When monoclinic C10H16CuIN4S2 in C2/c is calculated with r2SCAN+rVV10 shifted to the HSE06 gap, the absorption threshold for vertical transitions at α = 1 μm⁻¹ is 4.22 eV, the theoretical blueshift of the absorption onset from the bandgap is 0.12 eV, the absorption threshold for vertical transitions at α = 10 μm⁻¹ is 4.28 eV, the direct optical absorption coefficient α at λ = 589 nm is 0.00 per μm and the theoretical maximum power conversion efficiency of a 0.5 μm thick solar cell from direct absorption is 0.0 %.

We ran r2SCAN+rVV10 shifted to the HSE06 gap on MgGa2H2F6 in P-3m1 and found that its absorption threshold for vertical transitions at α = 1 μm⁻¹ is 7.81 eV, its theoretical blueshift of the absorption onset from the bandgap is 0.18 eV, its absorption threshold for vertical transitions at α = 10 μm⁻¹ is 8.46 eV, its direct optical absorption coefficient α at λ = 589 nm is 0.00 per μm and its theoretical maximum power conversion efficiency of a 0.5 μm thick solar cell from direct absorption is 0.0 %.

When AgB3O5 in Pna21 is calculated with r2SCAN shifted to the HSE06 gap, the absorption threshold for vertical transitions at α = 1 μm⁻¹ is 4.34 eV, the theoretical blueshift of the absorption onset from the bandgap is 0.33 eV, the absorption threshold for vertical transitions at α = 10 μm⁻¹ is 5.94 eV, the direct optical absorption coefficient α at λ = 589 nm is 0.00 per μm and the theoretical maximum power conversion efficiency of a 0.5 μm thick solar cell from direct absorption is 0.0 %.

We ran r2SCAN shifted to the HSE06 gap on monoclinic Cs3RbK2F6 in C2/m and found that its absorption threshold for vertical transitions at α = 1 μm⁻¹ is 7.79 eV, its theoretical blueshift of the absorption onset from the bandgap is 0.20 eV, its absorption threshold for vertical transitions at α = 10 μm⁻¹ is 8.49 eV, its direct optical absorption coefficient α at λ = 589 nm is 0.00 per μm and its theoretical maximum power conversion efficiency of a 0.5 μm thick solar cell from direct absorption is 0.0 %.

When tetragonal Ba2HBr2F in P-4m2 is calculated with r2SCAN+rVV10 shifted to the HSE06 gap, the absorption threshold for vertical transitions at α = 1 μm⁻¹ is 4.97 eV, the theoretical blueshift of the absorption onset from the bandgap is 0.10 eV, the absorption threshold for vertical transitions at α = 10 μm⁻¹ is 5.87 eV, the direct optical absorption coefficient α at λ = 589 nm is 0.00 per μm and the theoretical maximum power conversion efficiency of a 0.5 μm thick solar cell from direct absorption is 0.0 %.

We ran r2SCAN shifted to the HSE06 gap on Pm2O2(CO3) in Cmcm (remark: 4f levels left out) and found that its absorption threshold for vertical transitions at α = 1 μm⁻¹ is 6.06 eV, its theoretical blueshift of the absorption onset from the bandgap is 0.43 eV, its absorption threshold for vertical transitions at α = 10 μm⁻¹ is 6.86 eV, its direct optical absorption coefficient α at λ = 589 nm is 0.00 per μm and its theoretical maximum power conversion efficiency of a 0.5 μm thick solar cell from direct absorption is 0.0 %.

We ran r2SCAN shifted to the HSE06 gap + spin-orbit coupling on trigonal YbBPO5 in P3_221 and found that its absorption threshold for vertical transitions at α = 1 μm⁻¹ is 4.29 eV, its theoretical blueshift of the absorption onset from the bandgap is 1.48 eV, its absorption threshold for vertical transitions at α = 10 μm⁻¹ is 4.72 eV, its direct optical absorption coefficient α at λ = 589 nm is 0.00 per μm and its theoretical maximum power conversion efficiency of a 0.5 μm thick solar cell from direct absorption is 3.2 %.

We ran r2SCAN+rVV10 shifted to the HSE06 gap on triclinic C7H4N2F2 in P-1 and found that its absorption threshold for vertical transitions at α = 1 μm⁻¹ is 4.76 eV, its theoretical blueshift of the absorption onset from the bandgap is 0.10 eV, its absorption threshold for vertical transitions at α = 10 μm⁻¹ is 5.34 eV, its direct optical absorption coefficient α at λ = 589 nm is 0.00 per μm and its theoretical maximum power conversion efficiency of a 0.5 μm thick solar cell from direct absorption is 0.0 %.

When orthorhombic Cs2Cu2ZrSe4 in C222 is calculated with r2SCAN+rVV10 shifted to the HSE06 gap, the absorption threshold for vertical transitions at α = 1 μm⁻¹ is 2.99 eV, the theoretical blueshift of the absorption onset from the bandgap is 0.37 eV, the absorption threshold for vertical transitions at α = 10 μm⁻¹ is 3.57 eV, the direct optical absorption coefficient α at λ = 589 nm is 0.00 per μm and the theoretical maximum power conversion efficiency of a 0.5 μm thick solar cell from direct absorption is 4.0 %.

We ran r2SCAN shifted to the HSE06 gap on KPbGaF6 in P312 and found that its absorption threshold for vertical transitions at α = 1 μm⁻¹ is 6.00 eV, its theoretical blueshift of the absorption onset from the bandgap is 0.30 eV, its absorption threshold for vertical transitions at α = 10 μm⁻¹ is 6.08 eV, its direct optical absorption coefficient α at λ = 589 nm is 0.00 per μm and its theoretical maximum power conversion efficiency of a 0.5 μm thick solar cell from direct absorption is 0.0 %.

When monoclinic C6H8O2 in C2/m is calculated with r2SCAN+rVV10 shifted to the HSE06 gap, the absorption threshold for vertical transitions at α = 1 μm⁻¹ is 7.31 eV, the theoretical blueshift of the absorption onset from the bandgap is 0.44 eV, the absorption threshold for vertical transitions at α = 10 μm⁻¹ is 7.97 eV, the direct optical absorption coefficient α at λ = 589 nm is 0.00 per μm and the theoretical maximum power conversion efficiency of a 0.5 μm thick solar cell from direct absorption is 0.0 %.

We ran r2SCAN+rVV10 shifted to the HSE06 gap on C7H13IO5 in C2 and found that its absorption threshold for vertical transitions at α = 1 μm⁻¹ is 5.01 eV, its theoretical blueshift of the absorption onset from the bandgap is 0.10 eV, its absorption threshold for vertical transitions at α = 10 μm⁻¹ is 5.06 eV, its direct optical absorption coefficient α at λ = 589 nm is 0.00 per μm and its theoretical maximum power conversion efficiency of a 0.5 μm thick solar cell from direct absorption is 0.0 %.

When K2NaGaO3 in Cmme is calculated with r2SCAN shifted to the HSE06 gap, the absorption threshold for vertical transitions at α = 1 μm⁻¹ is 4.44 eV, the theoretical blueshift of the absorption onset from the bandgap is 0.10 eV, the absorption threshold for vertical transitions at α = 10 μm⁻¹ is 5.10 eV, the direct optical absorption coefficient α at λ = 589 nm is 0.00 per μm and the theoretical maximum power conversion efficiency of a 0.5 μm thick solar cell from direct absorption is 0.0 %.

When BiCrWO6 in P42nm is calculated with r2SCAN+U shifted to the HSE06 gap, the absorption threshold for vertical transitions at α = 1 μm⁻¹ is 3.03 eV, the theoretical blueshift of the absorption onset from the bandgap is 0.12 eV, the absorption threshold for vertical transitions at α = 10 μm⁻¹ is 3.07 eV, the direct optical absorption coefficient α at λ = 589 nm is 0.00 per μm and the theoretical maximum power conversion efficiency of a 0.5 μm thick solar cell from direct absorption is 4.1 %.

We ran r2SCAN shifted to the HSE06 gap on SrTiF6·2H2O in P21/c and found that its absorption threshold for vertical transitions at α = 1 μm⁻¹ is 6.36 eV, its theoretical blueshift of the absorption onset from the bandgap is 0.01 eV, its absorption threshold for vertical transitions at α = 10 μm⁻¹ is 7.48 eV, its direct optical absorption coefficient α at λ = 589 nm is 0.00 per μm and its theoretical maximum power conversion efficiency of a 0.5 μm thick solar cell from direct absorption is 0.0 %.

When tetragonal CsBaUO4 in I4mm is calculated with r2SCAN+U shifted to the HSE06 gap, the absorption threshold for vertical transitions at α = 1 μm⁻¹ is 5.01 eV, the theoretical blueshift of the absorption onset from the bandgap is 1.43 eV, the absorption threshold for vertical transitions at α = 10 μm⁻¹ is 5.56 eV, the direct optical absorption coefficient α at λ = 589 nm is 0.00 per μm and the theoretical maximum power conversion efficiency of a 0.5 μm thick solar cell from direct absorption is 0.1 %.

When triclinic HgAlBr4 in P-1 is calculated with r2SCAN+rVV10 shifted to the HSE06 gap, the absorption threshold for vertical transitions at α = 1 μm⁻¹ is 3.47 eV, the theoretical blueshift of the absorption onset from the bandgap is 0.14 eV, the absorption threshold for vertical transitions at α = 10 μm⁻¹ is 3.50 eV, the direct optical absorption coefficient α at λ = 589 nm is 0.00 per μm and the theoretical maximum power conversion efficiency of a 0.5 μm thick solar cell from direct absorption is 1.4 %.

When tetragonal Cd(BH4)2 in P4_2nm is calculated with r2SCAN shifted to the HSE06 gap, the absorption threshold for vertical transitions at α = 1 μm⁻¹ is 5.19 eV, the theoretical blueshift of the absorption onset from the bandgap is 0.03 eV, the absorption threshold for vertical transitions at α = 10 μm⁻¹ is 5.62 eV, the direct optical absorption coefficient α at λ = 589 nm is 0.00 per μm and the theoretical maximum power conversion efficiency of a 0.5 μm thick solar cell from direct absorption is 0.0 %.

We ran r2SCAN shifted to the HSE06 gap on monoclinic Lu11Y5O24 in C2 and found that its absorption threshold for vertical transitions at α = 1 μm⁻¹ is 5.58 eV, its theoretical blueshift of the absorption onset from the bandgap is 0.05 eV, its absorption threshold for vertical transitions at α = 10 μm⁻¹ is 6.58 eV, its direct optical absorption coefficient α at λ = 589 nm is 0.00 per μm and its theoretical maximum power conversion efficiency of a 0.5 μm thick solar cell from direct absorption is 0.0 %.

We ran r2SCAN+U shifted to the HSE06 gap on tetragonal Ni2PdF6 in P4_2/mnm and found that its absorption threshold for vertical transitions at α = 1 μm⁻¹ is 4.58 eV, its theoretical blueshift of the absorption onset from the bandgap is 0.70 eV, its absorption threshold for vertical transitions at α = 10 μm⁻¹ is 5.20 eV, its direct optical absorption coefficient α at λ = 589 nm is 0.00 per μm and its theoretical maximum power conversion efficiency of a 0.5 μm thick solar cell from direct absorption is 0.0 %.

When orthorhombic Cs2LiVO4 in Cmc2_1 is calculated with r2SCAN shifted to the HSE06 gap, the absorption threshold for vertical transitions at α = 1 μm⁻¹ is 5.70 eV, the theoretical blueshift of the absorption onset from the bandgap is 0.07 eV, the absorption threshold for vertical transitions at α = 10 μm⁻¹ is 5.76 eV, the direct optical absorption coefficient α at λ = 589 nm is 0.00 per μm and the theoretical maximum power conversion efficiency of a 0.5 μm thick solar cell from direct absorption is 0.0 %.

When monoclinic GaHfCl5 in C2/c is calculated with r2SCAN+rVV10 shifted to the HSE06 gap, the absorption threshold for vertical transitions at α = 1 μm⁻¹ is 3.71 eV, the theoretical blueshift of the absorption onset from the bandgap is 0.14 eV, the absorption threshold for vertical transitions at α = 10 μm⁻¹ is 3.88 eV, the direct optical absorption coefficient α at λ = 589 nm is 0.00 per μm and the theoretical maximum power conversion efficiency of a 0.5 μm thick solar cell from direct absorption is 0.5 %.

We ran r2SCAN shifted to the HSE06 gap on orthorhombic Rb2UF8 in Imm2 and found that its absorption threshold for vertical transitions at α = 1 μm⁻¹ is 4.68 eV, its theoretical blueshift of the absorption onset from the bandgap is 0.04 eV, its absorption threshold for vertical transitions at α = 10 μm⁻¹ is 4.75 eV, its direct optical absorption coefficient α at λ = 589 nm is 0.00 per μm and its theoretical maximum power conversion efficiency of a 0.5 μm thick solar cell from direct absorption is 0.0 %.

We ran r2SCAN+rVV10 shifted to the HSE06 gap on rhombohedral BaSrBe2Cl8 in R-3 and found that its absorption threshold for vertical transitions at α = 1 μm⁻¹ is 7.14 eV, its theoretical blueshift of the absorption onset from the bandgap is 0.19 eV, its absorption threshold for vertical transitions at α = 10 μm⁻¹ is 7.46 eV, its direct optical absorption coefficient α at λ = 589 nm is 0.00 per μm and its theoretical maximum power conversion efficiency of a 0.5 μm thick solar cell from direct absorption is 0.0 %.